Calculated properties

1. tetragonal PbHgSe2 in P-4m2, biaxially strained by +2% in the (110) plane: HSE06 theoretical smallest direct gap 1.281 eV, energy relative to the unstrained cell 1.880 meV/atom, mean in-plane stress, positive in tension 0.435 GPa
2. tetragonal In4GeSb2Te in I-42m: r²SCAN+rVV10+SOC volume 33.5 Å³ per atom
3. orthorhombic KRbSe in Pnma: PBEsol+D3(BJ) (remark: doubtful: it includes the strain energy of another functional's geometry) energy of formation -1.13 eV per atom
4. monoclinic Sc2BN3 in C2/m: WC density of states within about 0.4 eV of the Fermi level 0.137 states/eV per atom